First-principles data

## Pt2CuGa (space group I4/mmm), neutral Ga-on-Cu antisite, 32-atom cell, from the pure elements
TM results
remark: doubtful: it includes the strain energy of another functional's geometry
defect formation energy: -0.62 eV

## SrAu10Zn2 (space group P-1, #2), neutral V_Au center (14-fold site), supercell size: 26 atoms, reference: pure elements
PBEsol results
defect formation energy: 0.54 eV

## Fe12CoGe3 (space group Pm-3m, #221), neutral Ge_Fe center (site 1 of 3), supercell size: 32 atoms, reference: pure elements
r²SCAN results
remark: doubtful: it includes the strain energy of another functional's geometry
defect formation energy: 0.29 eV

## Ti3WMo2B4 (space group Amm2), neutral H interstitial, 30-atom cell, from the pure elements
r²SCAN+SOC results
remark: doubtful: it includes the strain energy of another functional's geometry
defect formation energy: -0.04 eV